DFT results

In3AlAsSb3 (Pm) by HSE06 → calculated Eg (direct) 0.254 eV
Cd2Zn3S2Se3 (R3m), +2% biaxial strain in the (11-20) plane by HSE06 → calculated Eg (direct) 1.532 eV, total energy per atom referenced to zero strain 6.421 meV/atom, average in-plane stress (σxx + σyy)/2 (tensile > 0) 2.116 GPa
cubic lanthanum gold germanide La2AuGe (Fm-3m) by SevenNet-l3i5 (machine-learned potential) → lowest zone-centre optic mode frequency (negative when imaginary) 48.83 cm^-1
MgGa2SiP4 (I-42m) by r2SCAN+D3(BJ)-ATM → calculated band gap 1.8 eV